[optB88-vdW//rev-vdW-DF2] AlB2-type TiB2 (P6/mmm, No. 191) (remark: not checked against measurements): harmonic enthalpy of formation at 298 K = -1.058 eV/atom
[r2SCAN+rVV10//rev-vdW-DF2] cubic ScB12 (remark: not checked against measurements; counts from a magnetic state of an element, which rev-vdW-DF2 finds nonmagnetic): harmonic enthalpy of formation at 298 K = -0.235 eV/atom
[optB88-vdW//rev-vdW-DF2] WO2F2 (Cmcm) (remark: not checked against measurements; has imaginary modes): harmonic enthalpy of formation at 298 K (from solid W and O2 gas at 1 bar and F2 gas at 1 bar) = -2.614 eV/atom